Simulation summary

CH3Cl adsorbed on Al/Cu-terminated θ-CuAl2(101) was studied in r2SCAN+rVV10//rev-vdW-DF2 (remark: the same calculation in rev-vdW-DF2 missed its lab check), where its binding energy to the surface (negative if bound) equals -0.30 eV and its ΔE_form with CH₄, HCl and H₂ gases as the energy reference equals 0.64 eV. N₂H₄ on the fluorinated (111) surface of bixbyite Y₂O₃ carrying 3.1 bridging F atoms per nm² (adsorbed without dissociation, 0.52/nm²) was studied in ωB97M-V//r2SCAN+rVV10 (remark: not checked against measurements), where its ΔE_ads (negative means binding) equals -1.44 eV. CH₃OH adsorbed on the Ru(0001) surface precovered with 5.9 × 10^14 Cl atoms/cm² (lateral cell area: 1.02 nm²) was studied in r2SCAN+rVV10//rev-vdW-DF2 (remark: the same calculation in rev-vdW-DF2 missed its lab check on clean surfaces), where its binding energy to the surface (negative if bound) equals -1.07 eV and its ΔE_ads relative to the clean surface (positive = weaker adsorption) equals -0.15 eV. SiHCl₃ adsorbed on Si-terminated TaSi₂(10-12) precovered with 7.9 Br per nm² (lateral cell area: 1.53 nm²) was studied in rev-vdW-DF2 (remark: this method missed its lab check on clean surfaces; the surface itself rearranges; the layer has a lower arrangement that the search missed; may include a further rebuilding of the surface), where its binding energy to the surface (negative if bound) equals -0.34 eV.